First-principles data

Task: estimate the r2SCAN with a full core hole result for an O atom (of a hydroxyl; neighbours In at 2.11 Å (which has 5 O), In at 2.14 Å (6 O); H at 0.988 Å; 0.99 Å from the defect) at interstitial H (charge +1; as a hydroxyl; nearest metals In at 2.4 Å, In at 2.6 Å, In at 2.8 Å, In at 2.9 Å and In at 3.4 Å) in amorphous In-Ga-Zn oxide (In:Ga:Zn = 3:1:2) (1 eV broadening, energy scale calibrated to ZnO's measured peak) (remark: such values missed their lab check; a learned potential made the glass).
Answer: O K-edge onset energy (σ = 0.25 Mb) 533.17 eV, O K-edge absorption centroid position in the 528–548 eV window 539.36 eV and X-ray energy at which the O K-edge absorption has its only peak 537.4 eV

Q: What does HSE06 give for interstitial H in amorphous In-Ga-Zn oxide (In:Ga:Zn = 5:1:3) (168-atom sample no. 1) (remark: a learned potential made the glass; not checked against measurements; the RPA puts such levels lower in energy)?
A: The E_CBM − ε(+1/-1) for the lowest-energy site at each q (hydride only at q = -1) is -0.95 eV and the thermodynamic (+1/-1) level measured downwards from the conduction band minimum, with the site optimized separately for each charge state is -0.95 eV.

Q: What does HSE06 give for H_i in low-density a-InGaZnO4 (ρ = 4.75 g/cm³) (Δμ = 0 relative to ½H2, E_F = CBM, sample 6 with 168 atoms) (remark: a learned potential made the glass; not checked against measurements)?
A: The formation energy at the most stable site in charge state +1 is -0.96 eV and the formation energy at the most stable site in charge state -1 (hydride only at charge -1) is 0.05 eV.

Q: What does ωB97M-V//ωB97X-D3(BJ) give for gaseous MoOF2⁺ (cation of: difluorooxomolybdenum)?
A: The spin multiplicity of the lowest electronic state is 2.

Task: estimate the r2SCAN result for Pt2ZrIn [Fm-3m, #225] (remark: the lattice has imaginary phonons at 295 K in one or more functionals).
Answer: length of lattice vector a 6.614 Å

Task: estimate the r2SCAN+rVV10 result for polar orthorhombic ZrO2 (space group Pca2_1) with 3.12% of the cations replaced by Ca and 6.25% by Ta (fully relaxed, single Zr29Ta2CaO64 SQS) (remark: not checked against measurements).
Answer: bulk modulus (Voigt–Reuss–Hill average) 206 GPa and shear modulus (Voigt–Reuss–Hill average) 107 GPa

Q: What does RPBE//r2SCAN+rVV10 give for the reaction Hf* + 4 F* + CH3OH(g) → Hf vacancy + HfF3(OCH3)(g) + HF(g) at a top Hf atom (originally bonded to 5 F and 1 O) on amorphous HfO2 with 6.7 F per nm² (1.19 nm² cell) (remark: r2SCAN+rVV10 missed its lab check on which materials etch; one patch of a glass that a learned potential made; the surface is metastable, as it has a lower form)?
A: The ΔE_overall per atom removed is 1.93 eV.

Task: estimate the RPBE on r2SCAN geometries result for silver diffusion via vacancies in tungsten disilicide (WSi2) [I4/mmm, #139] (replacing silicon, with a silicon-site vacancy as its partner) (remark: not checked against measurements; may not be converged with the cell's size).
Answer: E_b(solute–vacancy), with E_b > 0 for attraction -0.23 eV

Q: What does HSE06 give for an aluminum dopant on a silicon site in zircon-type hafnium silicate (charge 0, spin 1/2, about Cs symmetry, nucleus: O with 1 Si at 1.63 Å and 2 Hf at 2.11 to 2.30 Å, 2.79 Å from the atom with the most spin, mean of 2 alike) (remark: a lower, rearranged state exists)?
A: The ¹⁷O principal hyperfine coupling constant (smallest in magnitude) is 0.62 MHz, the intermediate-magnitude principal value of the ¹⁷O hyperfine tensor is 0.74 MHz, the ¹⁷O HFC principal value A_ii (greatest in magnitude) is -15.2 MHz and the core-polarization contribution to the ¹⁷O isotropic hyperfine coupling constant is 4.17 MHz.

Q: What does r2SCAN+rVV10 + harmonic transition-state theory on rescaled r2SCAN geometries and vibrations give for C_i diffusion in molybdenum (Mo) [Im-3m, #229] (remark: the same calculation in r2SCAN missed its lab check on diffusivities)?
A: The base-10 logarithm of the diffusivity D (m²/s) at 100 °C is -24.8, the base-10 logarithm of the diffusivity D (m²/s) at 400 °C is -16.7, the base-10 logarithm of the diffusivity D (m²/s) at 800 °C is -12.9, the activation energy for diffusion from the Arrhenius slope at 400 °C is 1.35 eV and the log₁₀[D₀/(m² s⁻¹)] at 400 °C is -6.6.

Q: What does DD-PBE0 on HSE06 geometries give for interstitial C next to interstitial F in diamond cubic Si [Fd-3m] (charge 0, spin 1/2, about Cs symmetry, nucleus: Si with 1 F at 1.66 Å, 1 C at 1.79 Å and 2 Si at 2.31 Å, 1.79 Å from the atom with the most spin) (remark: sensitive to the k-mesh)?
A: The net spin within the atom's Voronoi cell is 0.014 electrons.

Q: What does DD-r2SCAN give for a technetium dopant on a gallium site in wurtzite gallium nitride (energetically preferred configuration in each charge state) (remark: not checked against measurements)?
A: The relaxation volume at charge +1, Fermi level at the top of the valence band is 3.5 Å^3, the relaxation volume for q = +1, E_F at the CBM is 9.6 Å^3, the biaxial strain coefficient of the formation energy ((001) plane, tensile strain positive) in charge state +1, Fermi energy at the valence-band maximum is -130 meV/%, the strain derivative of the defect formation energy for uniaxial stress along [100] (tensile strain positive), charge state +1, E_F at the VBM, minimum over defect orientations is -49 meV/% and the maximum strain derivative of the defect formation energy over orientations, uniaxial tension along [100], charge state +1, Fermi level at the VBM is -41 meV/%.